* Cu2C3S3 (P-1): PBEsol+DMFT largest lasting magnetic moment of any d shell in the paramagnetic regime 0.033 μ_B, largest instantaneous d-shell magnetic moment 0.466 μ_B
* Cr3Si-type Mo3Sn, Ga_Mo defect, 1 in 24: rev-vdW-DF2 density of states N(E) averaged over approximately EF ± 0.4 eV 0.586 states/eV per atom
* ordered In0.25Ga0.5Al0.25P (I-4): r2SCAN unit-cell edge length a 5.574 Å, c 11.11 Å
* Si11C (Pmm2), As_Si defect (site 5 of 7), 1 in 44: SevenNet-0 (machine-learned potential) substitution energy -0.40 eV
* Mg4YAg (Pmma): HSE06 density of states N(E) averaged over approximately EF ± 0.4 eV 0.403 states/eV per atom
* Sn2Ge3Si7 (Pm), neutral V_Ge defect (site 3 of 3), 24-atom cell, from the pure elements: PBEsol (remark: doubtful) energy of formation 2.09 eV
* gahnite (ZnAl2O4): HSE06 computed maximum gap around the Fermi energy 6.002 eV, computed HOMO-LUMO gap 6.002 eV
* ScRu2P2(100) (I4/mmm), 7.9 Å film: HSE06 density of states N(E) averaged over approximately EF ± 0.2 eV 0.350 states/eV per atom